Computed values

Crystal & System & Theory & Remark & Result \\
\hline
an O vacancy near the interface of SiO2 on the polar faces of 4H-SiC & 3.1 Å into the amorphous SiO2 from interface 1, the Si face, (0001), of 4H-SiC against SiO2, total charge 0, reaction: Si-Si + H2O → Si-OH + H-Si & HISS + transition-state theory with a kT/h prefactor & one path at one site in one model; a route with other bond changes is lower; not checked against measurements & log10(k$_f$/s⁻¹) with zero-point energy correction at 125 °C -28.0; log10(k$_f$/s⁻¹) with zero-point energy correction at 400 °C -11.0; log10 k_−1 (k_−1 in s⁻¹, reverse step, ZPE-corrected) at 125 °C -40.6; log10 k_−1 (k_−1 in s⁻¹, reverse step, ZPE-corrected) at 400 °C -18.5 \\
near-interface dangling-bond defect on a Si atom bonded to three O atoms, in SiO$_2$ on (001) silicon (model 2) & 2.6 Å into the amorphous SiO2 from interface 1, total charge 0, reaction: Si-H → bare Si + H on a nearby anion & RPBE + transition-state theory with a kT/h prefactor & one path at one site in one model; the same calculation in HSE06 missed its lab check & log10(k$_f$/s⁻¹) with zero-point energy correction at 125 °C -28.2; log10(k$_f$/s⁻¹) with zero-point energy correction at 400 °C -11.2 \\